{"formula": "alpha-germanium(II) sulfide", "case": "atomically thin sheet, thickness of 4 layers", "xc": "rev-vdW-DF2", "mean distance to the nearest neighbour [Å]": 2.449, "height between the outermost atoms [Å]": 18.43, "mean spacing of the layers [Å]": 5.270}
{"formula": "orthorhombic Ga3P2As", "sg": "Imm2, no. 44", "case": "(010)-oriented surface, 17.5 Å thick film", "xc": "GGA-PBEsol", "mean distance to the nearest neighbour [Å]": 2.360, "distance between the film's outermost nuclei [Å]": 16.01, "shortest distance between two atoms [Å]": 2.329}
{"formula": "InGaO3", "sg": "R-3", "case": "(0001) surface, 9.4 Å film", "xc": "GGA-PBEsol", "mean distance to the nearest neighbour [Å]": 1.985, "distance between the film's outermost nuclei [Å]": 7.191, "shortest distance between two atoms [Å]": 1.908}
{"formula": "rock-salt YN", "sg": "Fm-3m", "case": "(001) surface, 7.3 Å film", "xc": "GGA-PBEsol", "mean distance to the nearest neighbour [Å]": 2.350, "distance between the film's outermost nuclei [Å]": 4.731, "shortest distance between two atoms [Å]": 2.335}
{"formula": "bcc elemental iron", "sg": "Im-3m, no. 229", "case": "(111)-oriented surface, 7.2 Å thick film", "xc": "GGA-PBEsol", "mean distance to the nearest neighbour [Å]": 2.350, "distance between the film's outermost nuclei [Å]": 6.235, "shortest distance between two atoms [Å]": 2.324}
{"formula": "rhombohedral graphite (carbon)", "case": "atomically thin sheet, thickness of 3 layers", "xc": "rev-vdW-DF2", "mean distance to the nearest neighbour [Å]": 1.423, "height between the outermost atoms [Å]": 6.690, "mean spacing of the layers [Å]": 3.345}
{"formula": "Ce2NAs", "case": "(11-20) surface slab, thickness ≈ 8 Å, indices referred to the ordered cell, La substituted for the outermost Ce", "xc": "GGA-PBEsol", "mean distance to the nearest neighbour [Å]": 2.462, "height between the outermost atoms [Å]": 6.480, "distance from a replaced site to the nearest atom of the rest of the film [Å]": 2.389}
{"formula": "rhombohedral Pb5S3Se2", "sg": "R-3m, no. 166", "case": "(11-20)-oriented surface, 4.2 Å thick film", "xc": "r²SCAN", "mean distance to the nearest neighbour [Å]": 2.749, "distance between the film's outermost nuclei [Å]": 2.093, "shortest distance between two atoms [Å]": 2.713}
{"formula": "TaNbN", "sg": "P3m1", "case": "(11-20) surface, 4.6 Å film", "xc": "GGA-PBEsol", "mean distance to the nearest neighbour [Å]": 2.056, "distance between the film's outermost nuclei [Å]": 2.990, "shortest distance between two atoms [Å]": 2.008}
{"formula": "tetragonal Ga2AlP2Sb", "sg": "I-4m2, no. 119", "case": "(100)-oriented surface, 8.1 Å thick film", "xc": "GGA-PBE", "mean distance to the nearest neighbour [Å]": 2.415, "distance between the film's outermost nuclei [Å]": 6.713, "shortest distance between two atoms [Å]": 2.346}
{"formula": "rock-salt zirconium(III) nitride", "sg": "Fm-3m, no. 225", "case": "(001)-oriented surface, 6.9 Å thick film", "xc": "GGA-PBE", "mean distance to the nearest neighbour [Å]": 2.229, "distance between the film's outermost nuclei [Å]": 4.742, "shortest distance between two atoms [Å]": 2.159}
{"formula": "rhombohedral magnesium germanium nitride", "sg": "R3m, no. 160", "case": "(11-20)-oriented surface, 6.4 Å thick film", "xc": "GGA-PBEsol", "mean distance to the nearest neighbour [Å]": 1.848, "distance between the film's outermost nuclei [Å]": 5.252, "shortest distance between two atoms [Å]": 1.730}
{"formula": "cerium monotelluride", "case": "(110) surface slab, thickness of about 8 Å, with substitution of the outermost Ce by Bi", "xc": "LDA", "mean distance to the nearest neighbour [Å]": 3.191, "height between the outermost atoms [Å]": 5.169, "distance from a replaced site to the nearest atom of the rest of the film [Å]": 3.188}
{"formula": "hcp palladium", "sg": "P63/mmc, no. 194", "case": "(0001)-oriented surface, 4.6 Å thick film", "xc": "GGA-PBEsol", "mean distance to the nearest neighbour [Å]": 2.725, "distance between the film's outermost nuclei [Å]": 2.270, "shortest distance between two atoms [Å]": 2.725}
{"formula": "rhombohedral PdNi", "sg": "R-3m, no. 166", "case": "(10-11)-oriented surface, 7.0 Å thick film", "xc": "GGA-PBE", "mean distance to the nearest neighbour [Å]": 2.498, "distance between the film's outermost nuclei [Å]": 6.258, "shortest distance between two atoms [Å]": 2.402}
{"formula": "Sc4AlInN6", "sg": "Pmmn", "case": "(010) surface, 9.4 Å film", "xc": "GGA-PBE", "mean distance to the nearest neighbour [Å]": 2.039, "distance between the film's outermost nuclei [Å]": 7.900, "shortest distance between two atoms [Å]": 1.914}